Computed values

| Crystal | Symmetry | System | Functional | Remark | Result |
|---|---|---|---|---|---|
| amorphous Al<sub>2</sub>O<sub>3</sub> layer on a bixbyite-structured In<sub>2</sub>O<sub>3</sub>(001) substrate | - | O vacancy (charge 0; 1.9 Å into the amorphous Al2O3 from the interface; nearest its centre are Al at 1.5 Å, Al at 1.8 Å and O at 2.2 Å) in a stack | PBEsol on HSE06 geometries | atoms' shifts narrowly missed their lab check; one small model of the interface | defect-induced Al 2p core-level binding-energy shift without final-state effects, for an individual atom 3.4 Å from the defect centre 0.17 eV; defect-induced O 1s core-level binding-energy shift without final-state effects, for an individual atom 3.5 Å from the defect centre 0.08 eV; defect-induced O 1s core-level binding-energy shift without final-state effects, for an individual atom 3.6 Å from the defect centre 0.10 eV |
| amorphous indium tin oxide (In:Sn = 9:1 in atomic ratio) with interstitial hydrogen | - | independent structural model 3 with 153 atoms | HISS + transition-state theory with r2SCAN prefactors | a learned potential made the glass; the activation energy is too high, to judge by measurements on In-Ga-Zn oxides | log10 of the defect diffusion coefficient in cm²/s for charge state +1 at 100 °C -18.3; log10 of the defect diffusion coefficient in cm²/s for charge state +1 at 200 °C -14.6; log10 of the defect diffusion coefficient in cm²/s for charge state +1 at 300 °C -12.1; log10 of the defect diffusion coefficient in cm²/s for charge state +1 at 400 °C -10.4 |
| bimolecular gas-phase exchange AlH(CH<sub>3</sub>)<sub>2</sub> + SiH(CH<sub>3</sub>)<sub>3</sub> → AlH<sub>2</sub>(CH<sub>3</sub>) + Si(CH<sub>3</sub>)<sub>4</sub> | - | - | CCSD(T)//ωB97X-D3(BJ) | not checked against measurements | enthalpy of the singlet transition state relative to the separated reactants at 298 K 92.6 kJ mol⁻¹ |
| amorphous indium silicon oxide (In:Si = 14:1 in atomic ratio) with interstitial hydrogen | - | charge +1, H bonded to an O whose In neighbours lie at 2.16, 2.21, 2.32 Å, next O at 1.93 Å from the H | DFT-r2SCAN | a learned potential made the glass; this method's wavenumbers just missed their lab check | ν_O-H (harmonic) 3631 cm-1; length of the O–H bond 0.972 Å; Bader charge of H 0.62 e |
| A-type La<sub>2</sub>O<sub>3</sub> | - | oxygen-site vacancy next to a zirconium-on-lanthanum substitution (V<sub>O</sub>–Zr<sub>La</sub>), charge -2, spin 3/2, on the O site with 4 La at a mean 2.39 Å, about C3v symmetry, nucleus: La with 6 O at 2.39 to 2.99 Å, with the most spin, mean of 3 alike | r2SCAN on HSE06 geometries | - | Voronoi spin population of the atom 0.452 electrons |
| zinc-blende GaP | F-43m | Nb on Ga's site | G0W0 from r2SCAN + r2SCAN relaxation energies | less sure for a partly filled d or f shell; a charge may not be stable; not converged with the cell's size; not checked against measurements | E(2+/+) - E<sub>VBM</sub> 0.25 eV |
| Ga1 N1 | - | nitrogen-site vacancy next to an indium-on-gallium substitution (V<sub>N</sub>–In<sub>Ga</sub>), charge +2, spin 1/2, about Cs symmetry, nucleus: Ga with 4 N at 1.94 to 1.95 Å, 3.29 Å from the atom with the most spin, mean of 2 alike | PBEsol on HSE06 geometries | - | Voronoi spin population of the atom 0.004 electrons |
| a-InZnO (In:Zn = 2:1) | - | O atom (bonded to 3 In and 1 Zn; 3.28 Å from the defect) at an O vacancy holding one H (charge +1; as H on metal; the missing O was bonded to 3 In and 1 Zn; nearest metals In at 2.3 Å, In at 2.4 Å, In at 2.4 Å, Zn at 2.7 Å and In at 2.9 Å) | DFT-r2SCAN | not checked against measurements; a learned potential made the glass; the structure isn't a minimum in HSE06; includes a lasting rearrangement of the glass; without the cell's charged background, about 0.2 eV higher per unit of positive charge; with the core hole its sign may differ | O 1s XPS binding energy shift (initial-state approximation) referenced to the mean of all O sites in the defect-free film 0.02 eV; initial-state O 1s core-level binding energy shift relative to the same atom in the defect-free structure 0.05 eV |
| interstitial H atom near the interface of a HfO<sub>2</sub> layer on Si(001) | - | 0.1 Å into the amorphous HfO2 from interface 2, the lower (001) face of Si against HfO2, bonded to 1 O at charge +1, bonded to 1 H at charge -1 | DFT-r2SCAN | one site in one model; a metastable level in HSE06; its rebonding leaves an atom further out short of a bond; the defect moves or rebonds away from this site; its depth differs with its charge; the same calculation in HSE06 missed its lab check | 0/-1 trap level above the silicon valence band edge 0.28 eV |
| amorphous SiO<sub>2</sub> surface model (OH coverage = 4.1 nm⁻²) | - | band of the O-H stretch of hydrogen-bonded OH bonded to Si (one mode per cell) at the reacting site before the step O-H* + O-Ru(C5H5)* → (O)2Ru* + CpH (earlier: RuCp2 binds at O-H and loses Cp as CpH), supercell cross-section 1.5 nm² | r2SCAN+rVV10 | one small patch, and a learned potential made the glass | d<sub>avg</sub> of the bonds involved in the stretching mode 0.974 Å; bond-parallel Cartesian force constant k<sub>∥</sub> between the two bonded atoms 43.2 eV/Å²; H···O H-bond distance 1.78 Å |
| amorphous La<sub>2</sub>Hf<sub>2</sub>O<sub>7</sub> with one added Ru atom | - | charge state -1, E<sub>F</sub> at midgap, averaged over the lowest-energy site of each cell | r2SCAN+rVV10 on r2SCAN geometries | not checked against measurements; a learned potential made the glass | solution energy relative to bulk Ru 4.02 eV; solution energy relative to an isolated Ru atom -2.65 eV |
| HfO<sub>2</sub>(-111) (monoclinic, fluorinated surface, 18.3 F/nm²) | - | reaction Hf* + 4 F* + 2 CO(g) → Hf vacancy + HfF4(CO)2(g) at a top Hf atom (originally bonded to 6 F; already out on the surface, 6.3 Å from its lattice site), rebuilt surface, 1.31 nm² simulation cell | rev-vdW-DF2//r2SCAN+rVV10 | not checked against measurements; the surface has many rebuilt forms, and lower ones may exist; the surface is metastable, as it has a lower form | overall reaction energy, normalised to the number of atoms removed 1.52 eV |
| chlorinated rutile TiO<sub>2</sub>(110) surface with 2.6 terminal and 2.6 bridging Cl atoms per nm² | - | etch step *TiCl2 + HF(g) → *TiCl2-F + H (on 1 O), where F is shared with Ti (HF splitting its H-F bond), site with four Ti–O bonds (1.83, 1.84, 1.96, 2.01 Å) and two Ti–Cl bonds (2.47, 2.50 Å) on one Ti in the starting structure, 1.15 nm² per cell | rev-vdW-DF2//r2SCAN+rVV10 | not checked against measurements; includes the strain of a crowded layer; sensitive to the slab's thickness | E<sub>ads</sub> before reaction (negative = bound) -0.80 eV |
| Zn on Si's site near the interface of pseudomorphic Si0.75Ge0.25 on Si(001) | - | 2.0 Å into the Si0.75Ge0.25 from interface 1, at a site bonded to 4 Si | DFT-HSE06 | one site in one model | total spin magnetization in charge state 0 0.00 μB; distance from the Zn atom to its nearest bonded neighbor, Si, in the 0 charge state 2.362 Å; IAO charge of the Zn atom, charge state 0 1.22 e |
| SiH<sub>2</sub>I adsorbed on the I-precovered (5.1 nm⁻²), Co/Si-terminated CoSi(100) surface | - | cell cross-section 1.17 nm^2 | rev-vdW-DF2 | this method missed its lab check on clean surfaces; the search may have missed a lower arrangement of the layer | formation energy E<sub>f</sub> with respect to gaseous SiH<sub>4</sub>, HI and H<sub>2</sub> -0.66 eV; adsorption energy relative to that on the clean surface (positive = destabilized) 2.07 eV |
| reaction Ni(iPr-dad)* + O* → Ni* + CH3CH(CH3)NCH(O)CHNCH(CH3)CH3* on Ni(111) | - | iPr-dad: 1,4-diisopropyl-1,4-diazabutadiene | harmonic transition-state theory on r2SCAN+rVV10//rev-vdW-DF2 | the same calculation in rev-vdW-DF2 missed its lab check on barriers; the saddle is only one stage's, and another may be higher; DFT didn't follow the whole path | log10 of the forward rate coefficient in s⁻¹ per surface site at 200 °C, for unit coverages of the reactants -5.5; log10 of the forward rate coefficient in s⁻¹ per surface site at 300 °C, for unit coverages of the reactants -2.2; log10 of the forward rate coefficient in s⁻¹ per surface site at 400 °C, for unit coverages of the reactants 0.1; lg(k<sub>rev</sub>/s⁻¹) at 300 °C, site-normalised, unit coverages 9.0 |
| 3C polytype of SiC (F-43m) with zinc substituting for 3.12% of the carbon at a dopant density of 1.5×10²¹ cm⁻³ | - | neutral dopants in a periodic supercell, undoped r2SCAN lattice parameters, without SOC | HSE06 on r2SCAN geometries | not checked against measurements; the valence band edge is ill-defined | theoretical VBM-referenced mean energy of the in-gap impurity band (IB) for minority spin 1.86 eV; theoretical bottom of the in-gap minority-spin impurity band, measured from the valence band maximum 1.86 eV; theoretical minority-spin in-gap impurity band maximum above the valence band edge 2.18 eV; in-gap impurity band (IB) occupancy for minority spin 100 %; weight of the minority-spin in-gap impurity states on the Zn site 27 %; contribution of the atoms neighboring Zn to the minority-spin in-gap impurity band 32 % |
| β-Si<sub>3</sub>N<sub>4</sub> | - | interstitial rhodium atom (Rh<sub>i</sub>), charge +2, spin 1/2, about Ci symmetry, nucleus: Rh with 6 N at 2.29 to 2.49 Å, part of the defect and with the most spin | DFT-HSE06 | - | Voronoi spin population of the atom 0.783 electrons; N<sub>s</sub>↑ − N<sub>s</sub>↓ in the atom's PAW sphere 0.004 electrons; spin-up minus spin-down p occupation in the atom's PAW sphere -0.001 electrons; N<sub>d</sub>↑ − N<sub>d</sub>↓ in the atom's PAW sphere 0.758 electrons |
| O vacancy holding one H in amorphous In-Hf oxide (In:Hf = 5:1) | - | H bound to In/Hf at 1.97/1.99 Å, q = -1, no O closer to H than the one at 2.47 Å | DFT-r2SCAN | a learned potential made the glass; this method's wavenumbers just missed their lab check | highest-frequency H vibrational mode (harmonic) 1512 cm-1; Bader charge of H -0.59 e |
| germanium replacing one silicon atom in the outermost layer of the (0001) surface of Ti<sub>5</sub>Si<sub>3</sub> terminated by silicon and titanium | - | - | r2SCAN+rVV10 on rescaled rev-vdW-DF2 geometries | the same calculation in rev-vdW-DF2 missed its lab check on pure metals; the slab may have a lower magnetic state; reference state: run without spin, though it may be magnetic | segregation energy ΔE<sub>seg</sub> referenced to a like site 5.1 Å beneath the surface (negative values favour this site) -0.34 eV |
| a-Al<sub>2</sub>O<sub>3</sub> on (-201)-oriented β-Ga<sub>2</sub>O<sub>3</sub> | - | O atom (bonded to 3 Ga at 1.87 to 1.99 Å; 2.9 Å from the defect's centre; 3.1 Å into the β-Ga2O3 from the interface) at an O vacancy (charge +2; 3.1 Å into the β-Ga2O3 from the interface) in a stack | r2SCAN ΔSCF on HSE06 geometries | atoms' shifts narrowly missed their lab check; one small model of the interface; the glass has partly ordered | ΔBE (O 1s, same atom, with defect minus without) 0.93 eV |
| orthorhombic Hf1 O2 | Pca2<sub>1</sub> | oxygen-site vacancy next to a magnesium-on-hafnium substitution (V<sub>O</sub>–Mg<sub>Hf</sub>), charge +1, spin 1/2, on the O site with 3 Hf at a mean 2.10 Å, about C1 symmetry, nucleus: O with 3 Hf at 2.09 to 2.12 Å, 2.62 Å from the atom with the most spin | DD-PBE0 on HSE06 geometries | this charge is never the stable one; the electron may be partly the host's own | ¹⁷O isotropic hyperfine coupling constant -5.18 MHz; ¹⁷O anisotropic hfi parameter (A∥ − a)/2 -5.69 MHz; ¹⁷O nuclear quadrupole coupling e²Qq/h 1.12 MHz; Voronoi spin population of the atom 0.030 electrons |
| 4H-SiC | - | native carbon interstitial next to a magnesium-on-silicon substitution (C<sub>i</sub>–Mg<sub>Si</sub>), 4H polytype, charge -1, spin 1/2, on the quasi-cubic site of Si, about Cs symmetry, nucleus: Si with 4 C at 1.82 to 1.91 Å, 3.28 Å from the atom with the most spin, mean of 2 alike | r2SCAN on HSE06 geometries | - | Voronoi spin population of the atom 0.005 electrons |
| the gas-phase protolysis RuOF4 + HBr → RuOBrF3 + HF | - | - | CCSD(T)//ωB97X-D3(BJ) | the same calculation in ωB97M-V missed its lab check on activation energies; part of the path wasn't followed, so the barrier may be higher; its basis overbinds saddles with such heavy atoms, so the barrier is probably too low | enthalpy of the singlet transition state relative to the separated reactants at 298 K 30.8 kJ mol⁻¹ |
| the reaction SiBr3I* → SiBr3* + I* on Si-terminated Mo5Si3(110) | - | - | optB88-vdW//rev-vdW-DF2 | the same calculation in rev-vdW-DF2 missed its lab check; DFT didn't follow the whole path | transition-state energy relative to the adsorbed reactant 0.08 eV; apparent activation barrier, referenced to the gas-phase reactant -0.77 eV |
| Si | Fd-3m | interstitial K at the perfect screw dislocation, Burgers vector 1/2⟨110⟩, line along ⟨110⟩, core structure: glide set, reconstructed with a double period, one defect per 15.4 Å of line | HSE06 on r2SCAN geometries | the same calculation in r2SCAN missed its lab check; the core shifts or is rebuilt, so it depends on the defects' spacing | defect–dislocation interaction energy at defect charge q = +1, with attraction counted as positive 5.01 eV |
| the aqueous oxidation of the In-P bond of In(OH)2(H2O)-PH2 (a cluster model of InP) by H2O2 with H3O⁺ | - | 3 further explicit waters, etchant at 1 mol/L, its parts already together, multistep oxidation | PBE0-D3(BJ)/SMD//B3LYP-D4 | this method missed its lab check; includes the metal's uptake of water; the metal may hold too few waters | Gibbs energy of the third transition state relative to the separated reactants (In-O forms and In-P breaks, 25 °C) -318.6 kJ/mol |
| Ge | - | arsenic on a lattice site next to aluminum on a lattice site (As<sub>Ge</sub>–Al<sub>Ge</sub>), energetically preferred configuration in each charge state | DFT-r2SCAN | - | lowest eigenvalue of the elastic dipole tensor in charge state 0 (positive for lattice expansion) 0.9 eV; middle principal value of the elastic dipole tensor P<sub>ij</sub> at q = 0 (positive = expands the crystal) 1.5 eV; maximum eigenvalue of the elastic dipole tensor P<sub>ij</sub> for q = 0 (positive = expansive) 1.5 eV |
| aqueous etching of the Hf–O linkage of the cluster Hf(OH)<sub>3</sub>-OAl(OH)<sub>2</sub>(H<sub>2</sub>O), a model of doped or mixed HfO<sub>2</sub>, by HCl | - | 3 additional explicit water molecules, 1 M preassociated etchant, direct pathway without adduct formation | r2SCAN-D4/SMD//B3LYP-D4 | this method missed its lab check; includes the metal's uptake of water; the metal may hold too few waters; forms with a further bridge, which can be much lower, were left out | relative Gibbs energy of the pre-reactive complex (25 °C, separated reactants as zero) -94.3 kJ mol⁻¹; Gibbs energy at 25 °C of the activated complex (forming Hf···Cl, breaking Hf···O) minus that of the isolated reactants -47.2 kJ mol⁻¹; G(product complex) − G(separated reactants) at 25 °C -92.9 kJ mol⁻¹ |
| cubic Hf1 N1 | Fm-3m | free-standing (111) slab, 2.99 nm thick,, 23 atomic layers, Hf-terminated on both sides, T = 300 K, transport along [1-21] | RPBE on rescaled r2SCAN geometries | not checked against measurements; a slightly lower magnetic state may exist | ballistic conductance per unit width at E − E<sub>F</sub> = -0.2 eV 25.7 G₀/nm; ballistic conductance per unit width at E − E<sub>F</sub> = -0.1 eV 26.3 G₀/nm; ballistic conductance per unit width at E − E<sub>F</sub> = +0.1 eV 27.5 G₀/nm; ballistic conductance per unit width at E − E<sub>F</sub> = +0.2 eV 27.9 G₀/nm |
| a-In–Ga–Zn–O with cation ratio In:Ga:Zn = 1:3:6 | - | O atom (bonded to 1 Ga and 2 Zn; 3.58 Å from the defect) at an O vacancy (charge +2; the missing O was bonded to 2 Ga and 1 Zn; nearest metals Ga at 1.6 Å, Ga at 2.0 Å, Zn at 2.4 Å, Ga at 3.3 Å and Zn at 3.3 Å) | LAK on r2SCAN geometries | such values missed their lab check; a learned potential made the glass; includes a lasting rearrangement of the glass | ¹⁷O C_Q 3.36 MHz |
| O-vacancy defect near the interface between Al<sub>2</sub>O<sub>3</sub> and Al<sub>0.25</sub>Ga<sub>0.75</sub>N(0001) | - | 0.8 Å into amorphous Al<sub>2</sub>O<sub>3</sub> from interface 1, Ga face (0001) of Al<sub>0.25</sub>Ga<sub>0.75</sub>N against Al<sub>2</sub>O<sub>3</sub>, site bonded to 2 Al + 1 Ga | DFT-HSE06 | one site in one model; a lower structure may be missing; this method missed its lab check; includes rebonding | configuration-coordinate difference ΔQ between the +2 and 0 charge states 8.7 amu^½ Å |